Computed values

lanthanum hexaboride (#221) | GGA-PBEsol (remark: without LO-TO splitting) | highest optical phonon frequency at Γ 1288 1/cm [experiment: highest zone-centre phonon = 1242 cm⁻¹ (A1g mode, Raman)]
MoSi2 (Fm-3m) | DFT-LDA (remark: doubtful: it includes the strain energy of another functional's geometry) | total-energy difference E − E_P6222 850.4 meV/atom
Mn2PCl (#8) | GGA-PBEsol | ΔHf -0.14 eV/atom
trititanium aluminide (#194), -2.25% (0001) biaxial strain | r2SCAN meta-GGA | theoretical band gap 0.00 eV [experiment: unstrained Ti3Al (P63/mmc): band gap = 0 eV (metallic, no gap)]